DFT results

With r2SCAN+rVV10, we obtain for amorphous Zn0.6Ge0.2Sn0.2O1.4 (remark: a learned potential made the glass) a density of 5.591 g/cm³, a Young's modulus of 98.3 GPa, a mean coordination of the cations of 4.64, a mean bond length of 1.973 Å and a formation energy of -1.66 eV/atom. Calculations on amorphous Si0.68P0.16Ti0.16O2.08 with r2SCAN+rVV10 (remark: a learned potential made the glass) yield a density of 2.400 g/cm³, a Young's modulus of 64.0 GPa, a mean coordination of the cations of 4.12, a mean bond length of 1.650 Å and a formation energy of -2.88 eV/atom. With r2SCAN+rVV10, we obtain for amorphous SnZnInOx (Sn:Zn:In = 42:32:26) (remark: a learned potential made the glass) a density of 6.430 g/cm³, a Young's modulus of 114 GPa, a mean coordination of the cations of 5.30, a mean bond length of 2.071 Å and a formation energy of -1.73 eV/atom. With r2SCAN, we obtain for amorphous Fe0.69Ta0.17P0.09B0.05 (remark: a learned potential made the glass) a density of 9.604 g/cm³, a mean coordination of 12.2, a mean bond length of 2.606 Å and a formation energy of -0.0127 eV/atom.